Relaxed structures from a DFT study of the Al-terminated θ-CuAl2(110) / 3 atomic planes of N-terminated rock-salt TiN(111) / Al-terminated θ-CuAl2(110) junction

They can include metastable forms and reference structures, such as a clean host or a free molecule. Learned potentials proposed many of the starting structures, and made any amorphous part.

The stack (Al144Cu86N38Ti19), relaxed in r2SCAN under constraints:
287
Lattice="12.8327 0 0 -6.3203 11.2337 0 0 0 39" pbc="T T F"
Al 7.814 0.327 6.5
Al 3.245 1.932 6.5
Al -1.324 3.537 6.5
Al 6.939 5.142 6.5
Al 2.37 6.746 6.5
Al -2.2 8.351 6.5
Al 6.064 9.956 6.5
Cu 1.398 0.327 7.26
Cu 11.946 1.13 7.26
Cu 9.661 1.932 7.26
Cu 7.377 2.734 7.26
Cu 5.092 3.537 7.26
Cu 2.807 4.339 7.26
Cu 0.523 5.142 7.26
Cu -1.762 5.944 7.26
Cu 8.786 6.746 7.26
Cu 6.501 7.549 7.26
Cu 4.217 8.351 7.26
Cu 1.932 9.154 7.26
Cu -0.353 9.956 7.26
Cu -2.637 10.758 7.26
Al 5.53 1.13 8.019
Al 0.96 2.734 8.019
Al 9.224 4.339 8.019
Al 4.654 5.944 8.019
Al 0.085 7.549 8.019
Al -4.484 9.154 8.019
Al 3.779 10.758 8.019
Al 0 0.001 9.372
Al 2.796 0.653 9.372
Al 8.264 1.606 9.372
Al 11.059 2.258 9.372
Al 3.694 3.21 9.372
Al 6.49 3.863 9.372
Al -0.875 4.815 9.372
Al 1.921 5.468 9.372
Al 7.388 6.42 9.372
Al -2.649 7.073 9.372
Al 2.819 8.025 9.372
Al 5.614 8.678 9.372
Al -1.751 9.63 9.372
Al 1.045 10.282 9.372
Al 5.53 1.13 10.725
Al 0.96 2.734 10.725
Al 9.224 4.339 10.725
Al 4.654 5.944 10.725
Al 0.085 7.549 10.725
Al -4.484 9.154 10.725
Al 3.779 10.758 10.725
Cu -1.762 5.943 11.438
Cu 8.773 6.734 11.44
Cu 4.237 8.375 11.413
Cu 1.93 9.179 11.408
Cu -0.377 9.964 11.403
Cu 7.373 2.746 11.537
Cu 5.095 3.521 11.52
Cu 2.808 4.311 11.48
Cu 0.525 5.118 11.451
Cu 6.515 7.536 11.453
Cu -2.664 10.761 11.518
Cu 1.398 0.351 11.587
Cu 11.952 1.152 11.601
Cu 9.656 1.935 11.57
Al 2.37 6.751 12.08
Al 7.788 0.335 12.166
Al -2.195 8.352 12.229
Al 6.089 9.953 12.232
Al 3.256 1.931 12.337
Al -1.34 3.565 12.288
Al 6.926 5.125 12.347
Al 9.622 5.515 13.45
Al 5.041 7.183 13.433
Al 0.577 8.781 13.413
Al 3.311 9.539 13.434
Al -0.45 6.277 13.516
Al 7.968 7.956 13.502
Al -1.208 11.16 13.512
Al 1.36 3.977 13.566
Al 4.196 4.635 13.628
Al 10.6 1.049 13.795
Al 5.877 2.479 13.782
Al 8.625 3.001 13.807
Al -3.912 10.53 13.787
Al 0.51 1.329 13.908
Al 7.694 0.246 14.829
Al 2.244 6.834 14.786
Al 6.03 9.961 14.932
Al -2.39 8.314 14.976
Al 2.98 2.113 15.107
Al -1.203 3.483 15.053
Al 6.841 4.966 15.167
Cu -0.471 9.744 15.32
Cu 6.473 7.524 15.397
Cu 4.157 8.308 15.4
Cu 0.441 5.284 15.52
Cu 8.674 6.571 15.451
Cu 3.645 10.753 15.538
Cu 2.744 4.607 15.56
Cu -1.901 5.861 15.57
Cu 1.818 9.055 15.645
Cu 9.662 2.119 15.95
Cu 7.151 2.456 15.927
Cu -2.484 11.075 15.879
Cu 1.401 0.012 16.04
Cu 11.923 1.031 16.103
Cu 4.888 3.667 16.088
Al 4.759 6.186 16.591
Al 6.078 0.054 17.113
Al 9.15 4.646 17.209
Al 7.041 8.941 17.336
Al 1.214 4.043 17.41
Al -0.502 8.453 17.398
Al -3.325 7.341 17.533
Al 3.77 9.266 17.527
Al 1.756 6.862 17.574
N 4.345 0.457 17.806
N 6.92 1.562 17.825
N 9.702 2.924 17.903
N -4.825 10.438 18.045
N 12.055 0.985 18.114
N 1.844 2.423 18.139
N 4.67 3.559 18.117
N 7.591 4.707 18.325
N 0.277 9.913 18.338
N 5.103 6.475 18.416
N -2.168 8.544 18.37
N 5.464 9.246 18.429
N 3.147 10.814 18.442
N 2.239 5.291 18.491
N -2.717 5.764 18.475
N 7.918 7.659 18.497
N -0.253 4.137 18.604
N 0.186 7.095 18.612
Ti 2.663 0.623 18.701
N 2.722 8.111 18.665
Ti 10.285 1.315 18.818
Ti 7.872 2.857 18.814
Ti 5.213 1.904 18.947
Ti 0.17 2.268 19.105
Ti 5.797 4.791 19.204
Ti 3.151 3.719 19.321
Ti 6.456 10.676 19.338
Ti 1.477 11.08 19.352
Ti -1.861 4.24 19.523
Ti -1.533 7.044 19.6
Ti -1.276 9.933 19.595
Ti 3.628 6.644 19.677
Ti 6.252 7.657 19.654
Ti -3.98 8.925 19.81
Ti 8.53 5.877 19.887
Ti 0.73 5.304 20.009
Ti 3.775 9.592 20.042
Ti 1.152 8.223 20.114
N 8.581 1.534 20.173
N 3.563 1.932 20.182
N 6.401 3.129 20.254
N -2.983 10.512 20.268
N 5.888 0.369 20.393
N 11.185 2.439 20.392
N 0.819 1.046 20.466
N 4.116 4.937 20.488
N 7.182 9.182 20.646
N 6.77 6.01 20.714
N -3.256 7.374 20.74
N -1.071 5.48 20.791
N 2.02 9.884 20.794
N 4.979 10.81 20.787
N 4.624 7.974 20.895
N -0.723 8.481 20.879
N 1.589 3.884 21.007
N 8.959 4.342 21.021
N 1.894 6.725 21.082
Al 6.949 1.606 21.231
Al 4.248 0.56 21.286
Al 2.062 2.091 21.382
Al 9.569 2.584 21.402
Al 12.038 1.146 21.513
Al 7.068 4.302 21.642
Al 2.86 5.205 21.857
Al 5.795 9.344 21.863
Al -2.075 7.56 22.181
Cu 1.809 10.493 22.721
Cu -1.309 5.105 22.783
Cu 6.826 6.526 22.834
Cu 9.114 5.534 22.913
Cu 4.493 7.393 22.884
Cu 2.066 7.849 22.888
Cu -0.194 8.955 22.882
Cu 0.91 3.985 23.046
Cu 5.576 2.616 23.247
Cu -2.532 9.837 23.227
Cu 10.038 0.989 23.32
Cu 3.477 1.011 23.43
Cu 7.841 1.834 23.362
Cu 3.246 3.361 23.433
Cu 5.809 11.127 23.587
Al 5.033 5.021 23.74
Al 5.908 0.119 23.767
Al -4.26 8.101 23.844
Al 1.071 1.543 23.925
Al 0.234 6.579 23.932
Al 3.873 9.653 23.927
Al 9.766 3.356 24.077
Al 7.733 5.434 25.046
Al -2.354 6.028 25.019
Al 5.927 7.578 25
Al 1.257 9.143 24.982
Al -0.472 3.909 25.052
Al 3.175 7.073 25.074
Al -1.494 8.597 25.145
Al 8.557 0.466 25.281
Al 2.247 4.571 25.26
Al -3.273 10.826 25.328
Al 11.399 1.353 25.387
Al 4.164 2.237 25.384
Al 6.932 2.888 25.366
Al 6.89 10.081 25.376
Al 5.908 0.09 26.52
Al 5.007 4.922 26.488
Al 0.436 6.522 26.595
Al -4.124 8.127 26.571
Al 4.14 9.723 26.578
Al 1.285 1.707 26.652
Al 9.549 3.302 26.731
Cu 3.138 3.34 27.345
Cu 0.835 4.121 27.3
Cu -1.433 4.936 27.257
Cu 9.129 5.738 27.271
Cu 6.849 6.52 27.254
Cu 4.575 7.312 27.273
Cu 2.289 8.125 27.263
Cu 0.019 8.921 27.265
Cu -2.257 9.716 27.326
Cu 12.28 0.092 27.397
Cu 9.993 0.872 27.367
Cu 7.719 1.677 27.393
Cu 5.449 2.523 27.385
Cu -4.568 10.529 27.378
Al 3.593 0.902 28.084
Al -0.977 2.507 28.084
Al 7.286 4.112 28.084
Al 2.717 5.717 28.084
Al -1.852 7.322 28.084
Al 6.411 8.927 28.084
Al 1.842 10.531 28.084
Al 0.859 0.426 29.437
Al 6.326 1.378 29.437
Al 9.122 2.031 29.437
Al 1.757 2.983 29.437
Al 4.553 3.636 29.437
Al 10.02 4.588 29.437
Al -0.017 5.241 29.437
Al 5.451 6.193 29.437
Al 8.247 6.846 29.437
Al 0.881 7.798 29.437
Al 3.677 8.451 29.437
Al -3.688 9.403 29.437
Al -0.892 10.055 29.437
Al 4.575 11.007 29.437
Al 3.593 0.902 30.79
Al -0.977 2.507 30.79
Al 7.286 4.112 30.79
Al 2.717 5.717 30.79
Al -1.852 7.322 30.79
Al 6.411 8.927 30.79
Al 1.842 10.531 30.79
Cu 12.294 0.1 31.549
Cu 10.009 0.902 31.549
Cu 7.724 1.705 31.549
Cu 5.44 2.507 31.549
Cu 3.155 3.31 31.549
Cu 0.87 4.112 31.549
Cu -1.415 4.914 31.549
Cu 9.133 5.717 31.549
Cu 6.849 6.519 31.549
Cu 4.564 7.322 31.549
Cu 2.279 8.124 31.549
Cu -0.005 8.927 31.549
Cu -2.29 9.729 31.549
Cu -4.575 10.531 31.549
Al 5.877 0.1 32.309
Al 1.308 1.705 32.309
Al 9.571 3.31 32.309
Al 5.002 4.914 32.309
Al 0.432 6.519 32.309
Al -4.137 8.124 32.309
Al 4.126 9.729 32.309

One of the parted halves (Al72Cu43N38Ti19), relaxed in r2SCAN with the first 49 atoms held:
172
Lattice="12.8327 0 0 -6.3203 11.2337 0 0 0 39" pbc="T T F"
Al 7.753 0.093 6.5
Al 3.183 1.698 6.5
Al -1.386 3.303 6.5
Al 6.877 4.908 6.5
Al 2.308 6.513 6.5
Al -2.262 8.117 6.5
Al 6.002 9.722 6.5
Cu 1.336 0.093 7.26
Cu 11.884 0.896 7.26
Cu 9.599 1.698 7.26
Cu 7.315 2.501 7.26
Cu 5.03 3.303 7.26
Cu 2.745 4.105 7.26
Cu 0.461 4.908 7.26
Cu -1.824 5.71 7.26
Cu 8.724 6.513 7.26
Cu 6.439 7.315 7.26
Cu 4.155 8.117 7.26
Cu 1.87 8.92 7.26
Cu -0.415 9.722 7.26
Cu -2.699 10.525 7.26
Al 5.468 0.896 8.019
Al 0.898 2.501 8.019
Al 9.162 4.105 8.019
Al 4.592 5.71 8.019
Al 0.023 7.315 8.019
Al -4.546 8.92 8.019
Al 3.717 10.525 8.019
Al 2.734 0.42 9.372
Al 8.202 1.372 9.372
Al 10.997 2.025 9.372
Al 3.632 2.977 9.372
Al 6.428 3.629 9.372
Al -0.937 4.581 9.372
Al 1.859 5.234 9.372
Al 7.326 6.186 9.372
Al -2.711 6.839 9.372
Al 2.757 7.791 9.372
Al 5.553 8.444 9.372
Al -1.813 9.396 9.372
Al 0.983 10.049 9.372
Al 6.451 11.001 9.372
Al 5.468 0.896 10.725
Al 0.898 2.501 10.725
Al 9.162 4.105 10.725
Al 4.592 5.71 10.725
Al 0.023 7.315 10.725
Al -4.546 8.92 10.725
Al 3.717 10.525 10.725
Cu 9.601 1.626 11.399
Cu 7.278 2.485 11.431
Cu 6.442 7.268 11.376
Cu 11.933 0.942 11.504
Cu 5.056 3.305 11.464
Cu 2.718 4.116 11.489
Cu 0.421 4.901 11.509
Cu -1.856 5.69 11.473
Cu 1.917 9.006 11.472
Cu -0.343 9.754 11.578
Cu 1.373 0.042 11.743
Cu 8.697 6.536 11.676
Cu 4.145 8.084 11.723
Cu -2.653 10.522 11.736
Al 5.969 9.732 11.815
Al 2.227 6.506 11.937
Al 3.129 1.766 11.969
Al -2.161 8.058 11.972
Al -1.434 3.324 12.2
Al 6.848 4.95 12.476
Al 7.758 0.131 12.582
Al 8.708 2.793 13.273
Al 5.352 1.532 13.528
Al 0.519 1.784 13.519
Al 4.251 4.228 13.483
Al -4.14 8.913 13.511
Al 10.473 0.839 13.65
Al -0.63 6.124 13.628
Al 5.884 7.878 13.64
Al 9.742 5.198 13.661
Al 0.996 8.536 13.684
Al 1.469 4.222 13.772
Al 3.549 9.559 13.931
Al -1.376 9.823 13.956
Al 2.771 0.235 14.189
Al 3.396 6.888 14.242
Cu 7.904 6.639 14.252
Al 6.545 10.502 14.292
Cu 7.658 4.219 14.865
Cu 5.641 5.742 14.924
Cu 1.207 6.276 15.153
Al 7.382 1.545 15.251
Cu 9.784 2.657 15.342
Cu 11.978 1.169 15.444
Cu 5.426 3.225 15.365
Cu 3.201 4.805 15.484
Cu -0.563 7.992 15.462
Al -2.885 7.201 15.635
Cu 7.389 8.661 15.645
Cu 4.767 8.067 15.765
Cu 2.265 8.325 16.004
Cu -2.412 9.648 16.169
Al 3.807 1.63 16.412
Cu -0.723 5.797 16.5
Cu 5.869 10.25 16.726
Al 7.556 6.275 16.793
N 7.394 0.809 16.945
N 5.696 6.62 16.979
N 4.634 0.118 17.107
N 2.234 2.264 17.171
N 9.766 3.123 17.224
Al 0.021 10.491 17.215
N -0.503 0.958 17.328
N 5.035 2.873 17.295
N -3.366 6.419 17.264
Al -1.293 2.682 17.368
Al 1.585 4.045 17.399
N 3.257 4.93 17.437
N 1.217 9.076 17.499
N -0.277 4.247 17.551
Al 5.29 4.808 17.571
Al 9.281 4.725 18.002
N 7.368 4.832 18.007
Al 3.052 6.634 18.043
N -3.206 9.248 17.952
Ti 8.517 1.869 18.079
Al 0.323 7.503 18.07
Al 5.527 8.062 18.149
Al -4.975 9.589 18.077
N 4.575 9.743 18.256
Ti 1.073 1.618 18.523
Ti 5.795 1.445 18.556
Al -2.792 7.603 18.635
Ti 2.69 10.008 18.564
Ti 3.657 3.165 18.846
N 9.461 0.579 18.99
Ti -2.506 10.822 18.999
Ti 11.297 0.421 19.086
N -0.335 10.7 19.089
N 1.559 6.612 19.188
N -4.676 11.16 19.202
N 4.298 7.213 19.296
N -1.052 7.658 19.345
N -0.854 2.247 19.375
N 7.247 2.351 19.408
N 1.758 3.425 19.396
N 4.115 1.503 19.477
Ti -0.89 4.055 19.533
N 6.771 8.714 19.487
N 5.008 4.485 19.568
Ti 6.873 4.204 19.725
N 10.119 4.703 19.676
N -3.808 7.356 20.189
N 2.793 9.335 20.317
Ti -0.505 9.354 20.333
Ti 1.673 4.997 20.399
Ti 4.733 9.029 20.405
Ti -5.536 10.28 20.694
Ti 4.659 6.076 20.785
Ti 2.145 7.659 20.838
N -2.232 9.844 20.778
N 5.551 10.791 20.762
N -0.061 4.945 21.027
Ti 9.292 5.68 21.04
Ti 7.144 7.514 21.046
N 7.329 5.499 21.122
Ti -0.737 6.694 21.156
N 2.929 5.938 21.461
N 5.301 7.69 21.619
N 0.467 8.082 21.563
Ti -3.128 8.439 21.647
N -4.897 8.967 22.008
N -2.338 6.725 22.173

One of the parted halves (Al70Cu42), relaxed in r2SCAN with the first 49 atoms held:
112
Lattice="12.8327 0 0 -6.3203 11.2337 0 0 0 39" pbc="T T F"
Al 3.204 0.321 28.26
Al 11.468 1.925 28.26
Al 6.898 3.53 28.26
Al 2.329 5.135 28.26
Al -2.241 6.74 28.26
Al 6.023 8.345 28.26
Al 1.453 9.95 28.26
Al 5.938 0.797 29.613
Al 8.734 1.449 29.613
Al 1.369 2.401 29.613
Al 4.164 3.054 29.613
Al 9.632 4.006 29.613
Al -0.405 4.659 29.613
Al 5.062 5.611 29.613
Al 7.858 6.264 29.613
Al 0.493 7.216 29.613
Al 3.289 7.869 29.613
Al -4.076 8.821 29.613
Al -1.28 9.474 29.613
Al 4.187 10.426 29.613
Al -5.85 11.078 29.613
Al 3.204 0.321 30.966
Al 11.468 1.925 30.966
Al 6.898 3.53 30.966
Al 2.329 5.135 30.966
Al -2.241 6.74 30.966
Al 6.023 8.345 30.966
Al 1.453 9.95 30.966
Cu 9.621 0.321 31.726
Cu 7.336 1.123 31.726
Cu 5.051 1.925 31.726
Cu 2.767 2.728 31.726
Cu 0.482 3.53 31.726
Cu -1.803 4.333 31.726
Cu 8.745 5.135 31.726
Cu 6.46 5.937 31.726
Cu 4.176 6.74 31.726
Cu 1.891 7.542 31.726
Cu -0.394 8.345 31.726
Cu -2.678 9.147 31.726
Cu -4.963 9.95 31.726
Cu 5.585 10.752 31.726
Al 0.92 1.123 32.485
Al 9.183 2.728 32.485
Al 4.613 4.333 32.485
Al 0.044 5.937 32.485
Al 8.307 7.542 32.485
Al 3.738 9.147 32.485
Al -0.831 10.752 32.485
Al 3.205 0.321 22.889
Al 11.468 1.926 22.889
Al 6.899 3.531 22.889
Al 2.329 5.136 22.889
Al -2.24 6.74 22.889
Al 6.023 8.345 22.889
Al 1.454 9.95 22.889
Cu 9.621 0.321 23.345
Cu 7.336 1.124 23.344
Cu 5.052 1.926 23.345
Cu 2.767 2.728 23.344
Cu 0.482 3.531 23.345
Cu -1.802 4.333 23.344
Cu 8.745 5.136 23.345
Cu 6.461 5.938 23.344
Cu 4.176 6.74 23.345
Cu 1.891 7.543 23.344
Cu -0.393 8.345 23.345
Cu -2.678 9.148 23.344
Cu -4.963 9.95 23.345
Cu 5.585 10.752 23.344
Al 0.92 1.124 24.001
Al 9.183 2.728 24.001
Al 4.614 4.333 24.001
Al 0.045 5.938 24.001
Al 8.308 7.543 24.001
Al 3.738 9.148 24.001
Al -0.831 10.752 24.001
Al 8.228 0.015 25.438
Al 11.014 0.627 25.438
Al 3.659 1.62 25.438
Al 6.444 2.232 25.438
Al -0.911 3.225 25.438
Al 1.875 3.837 25.438
Al 7.352 4.829 25.438
Al -2.695 5.441 25.438
Al 2.783 6.434 25.438
Al 5.569 7.046 25.438
Al -1.786 8.039 25.438
Al 0.999 8.651 25.438
Al 6.477 9.644 25.438
Al -3.57 10.256 25.438
Al 0.92 1.123 26.746
Al 9.183 2.728 26.746
Al 4.614 4.333 26.746
Al 0.044 5.938 26.746
Al 8.307 7.542 26.746
Al 3.738 9.147 26.746
Al -0.831 10.752 26.746
Cu 9.621 0.321 27.524
Cu 7.336 1.123 27.526
Cu 5.051 1.925 27.524
Cu 2.767 2.728 27.526
Cu 0.482 3.53 27.524
Cu -1.803 4.333 27.526
Cu 8.745 5.135 27.524
Cu 6.46 5.938 27.526
Cu 4.176 6.74 27.524
Cu 1.891 7.542 27.526
Cu -0.394 8.345 27.524
Cu -2.678 9.147 27.526
Cu -4.963 9.95 27.524
Cu 5.585 10.752 27.526
